Simulation summary

We ran GGA-PBEsol on the niobium boride Nb₃B₄ (#71) and found that its formation energy from the elements is -0.85 eV per atom.
We ran r²SCAN, against HSE06's band edges on P in an interstitial position in calcium gallium oxide Ca₅Ga₆O₁₄ (#36) and found that its donor CTL below the CB minimum is 1.77 eV, its energy of the defect's acceptor level (E_VBM = 0) is 3.14 eV and its deepest defect energy level (above the VBM or below the CBM, whichever is closer) is 2.24 eV.
We ran RPBE on a (001)-oriented surface of barium manganese oxide BaMn₃O₆ (#5) and found that its CO adsorption energy (RPBE) is -0.69 eV.
When HfTi6Sn4 (R-3m) is calculated with r²SCAN (remark: the magnetic order is undecided), the site magnetic moment (max.) is 0.70 μ_B, the magnetic polarization J is 0.00 T, the absolute spin polarisation at the Fermi level is 0.00 % and the ferromagnetic stabilization energy relative to the lowest competing magnetic order is -3 meV per magnetic atom.
When TmPtGa5 (P4/mmm) is calculated with r²SCAN, the formation energy from the elements is -0.59 eV per atom.
We ran r²SCAN (on a learned potential's structures, which DFT didn't relax again where its forces were small, with any size correction from that potential's own relaxations) on GdAlO3 perovskite (Pnma) (remark: here with no correction for the supercell's size) and found that its V_O hopping barrier E_mig for the easiest percolating pathway is 0.59 eV.
When the palladium telluride Pd₂₀Te₇ (#148) is calculated with RPBE, the H adsorption energy (RPBE) is -0.41 eV and the RPBE adsorption energy of H relative to that of OOH is -4.32 eV.
We ran HSE06 on the lutetium indium zirconium oxide Lu₁₅InZr₁₆O₅₆ (#5) and found that its calculated band gap is 5.63 eV.
We ran r²SCAN+rVV10 on the (110) surface of In2SbSe (P4/mmm) and found that its surface energy per unit area is 0.42 J/m².
When a (301)-oriented surface of VAl₈ intermetallic (#139) (slab: large) is calculated with RPBE (remark: relaxed again into space group Immm), the H adsorption energy (RPBE) is -0.21 eV, the Cl adsorption energy (RPBE) is -1.13 eV and the difference in energy of adsorption (H minus Cl) at the GGA-RPBE level is 0.92 eV.
We ran r²SCAN+rVV10 on the calcium lead aluminum oxide CaPbAl₄O₈ (#44) and found that its effective mass of electrons is 1.64 mₑ.
When Ta₂Se₂S (#11) is calculated with r²SCAN, the shear modulus G is 53 GPa and the Young modulus is 132 GPa.
We ran HSE06 on the calcium thulium telluride CaTm₂Te₄ (#10) (remark: 4f levels left out) and found that its calculated band gap is 1.20 eV.
When Y₂O₂(O₂) (#12) is calculated with r²SCAN+rVV10, the crystal density is 5.26 g/cm³, the energy above the lowest-energy combination of other phases is -16 meV/atom and the cohesive energy per atom is 6.64 eV per atom.
We ran r²SCAN+rVV10 on ordered MnSb₀.₂₅As₀.₇₅ (#187) and found that its formation energy from the elements is -0.38 eV per atom.
We ran r²SCAN on In₂TeS₄ (#51) and found that its V/N is 28.1 Å3/atom.
When Ta₃SiTe₆ (#62) is calculated with r²SCAN, the equilibrium crystal shape (ECS) elongation is 1.05 and the surface area fraction of the dominant form on the equilibrium crystal shape is 83 %.
We ran r²SCAN on Sr₆GeO₈(100) surface (#225) (remark: with the NH3 split) and found that its E_ads (NH₃, metal/metalloid ion site) is -0.73 eV.
When β-Nb₂C (#162) is calculated with GGA-PBEsol, the shear modulus G is 130 GPa and the Young modulus is 334 GPa.
When the lead zinc niobium oxide Pb₃ZnNb₂O₉ (#8) is calculated with r²SCAN, the crystal density is 8.25 g/cm³, the energy above the lowest-energy combination of other phases is 32 meV/atom and the cohesive energy per atom is 5.31 eV per atom.
We ran r²SCAN on the lanthanum carbide La₂C (#227) (rich: C) and found that its surface energy of the easiest face's energetically favored termination at the upper limit of the C chemical potential is 0.48 J/m² and its WF of the most easily formed facet in its most stable termination at the carbon-rich chemical potential limit is 3.15 eV.
When interstitial H in NiZnSn (F-43m) is calculated with r²SCAN, the single-atom hydrogen binding energy in the host is -0.48 eV, the ΔV_rel(H_i) is 3.6 Å^3 and the ΔM_tot of the cell on adding one H atom is 0.00 μ_B.
When Ga₂GeO₅ (#63) is calculated with r²SCAN, the V/N is 10.7 Å3/atom.
When a (101̄1)-oriented surface of HfTi₂ intermetallic (#191) is calculated with r²SCAN, the ΔE_H* (r2SCAN) is -1.23 eV, the ΔE_S* (r2SCAN) is -3.79 eV and the r²SCAN adsorption energy difference ΔE_H* − ΔE_S* is 2.57 eV.